Calculated properties

When a surface O atom (bonded to 3 La, and to Al of the adsorbate; 0.3 Å below the adsorbate-free surface's top heavy atom; one of 2 alike) beside the adsorbed product of the step O-H* + O-AlEt2* → (O)2AlEt* + C2H6 (earlier: AlEt3 monomer binds at O-H and loses Et as C2H6) on hydroxylated hexagonal La2O3(0001), with 10.0 OH per nm² (coverage 0.83 per nm²) is calculated with HSE06 ΔSCF on r2SCAN+rVV10 geometries (remark: its lab check passed, but had no case like this; one of several forms of this termination; the surface is metastable, as it has a lower form; the product may have lower forms; a little less sure, as it converged slowly), the O 1s binding energy (referenced to the vacuum level of the adsorbate-free surface, calibrated to one measured line) is 532.48 eV.
We ran RPBE//rev-vdW-DF2 on the reaction TaI<sub>5</sub>* → TaI<sub>4</sub>* + I* on Al-terminated Al<sub>3</sub>Ta(110) precovered with 7.2 CH<sub>3</sub> per nm² (1.4 nm² cell) (remark: the layer has a lower arrangement that the search missed; the layer rearranges into a higher form than its reference, and a lower one may exist; any barrier to entering the layer is left out; only an estimate, as no saddle converged) and found that its E<sub>TS</sub> − E(gas-phase reactant) is 1.03 eV.
When AsH<sub>3</sub> on hydroxylated β-Ga<sub>2</sub>O<sub>3</sub>(010) carrying 5.8 on-top and 5.8 bridging OH groups per square nanometre (coverage 0.73 per nm², intact) is calculated with r2SCAN+rVV10 (remark: not checked against measurements), the adsorption energy, negative when adsorption is favourable is -0.42 eV.
We ran r2SCAN meta-GGA on the C<sub>P</sub>-P<sub>In</sub> associate in zinc-blende InP (charge -1, C3v symmetry, local vibrational mode: the 3rd highest of 6, 2-fold degenerate, in a phonon gap) (remark: its lab check passed, but had no case like this) and found that its ¹²C→¹³C isotope shift of the harmonic frequency for the defect's C atom is -0.9 1/cm.
When dissolved Sn in TiB2 (space group P6/mmm) (rich limits set by the pure elements or spontaneous vacancies, ignoring other compounds) is calculated with optB86b-vdW on r2SCAN geometries (remark: not checked against measurements; may not be converged with the cell's size; this route is in doubt), the equilibrium E<sub>a</sub> for interstitial diffusion from the ground-state site, Ti-rich is 10.02 eV and the equilibrium E<sub>a</sub> for interstitial diffusion from the ground-state site, B-rich is 12.71 eV.
We ran HSE06-D3(BJ)//r2SCAN+rVV10 on the reaction La* + 3 Cl* + NMe3(g) → La vacancy + LaCl3(NMe3)(g) at a top La atom (originally bonded to 8 Cl) on LaCl<sub>3</sub>(10-10) surface (1.96 nm² cell) (remark: not checked against measurements) and found that its net reaction energy per atom removed is 3.62 eV.
We ran LAK on r2SCAN geometries on a Ga atom (bonded to 5 O at 1.86 to 2.11 Å) in amorphous gallium-zinc oxide (5:1 Ga:Zn) (defect-free, quenched sample 5) (remark: such values missed their lab check; a learned potential made the glass) and found that its ⁷¹Ga quadrupolar coupling constant C_Q is -16.9 MHz.
When a Ga atom (bonded to 4 O; 3.71 Å from the defect) at interstitial H (charge +1; as a hydroxyl; nearest metals Ga at 2.4 Å, Zn at 2.7 Å, Ga at 2.8 Å, Zn at 2.8 Å and Ga at 3.4 Å) in amorphous gallium-zinc oxide (1:1 Ga:Zn) is calculated with r2SCAN meta-GGA (remark: such values missed their lab check; a learned potential made the glass), the ⁷¹Ga quadrupolar coupling constant C_Q is -17.2 MHz and the EFG asymmetry parameter η is 0.82.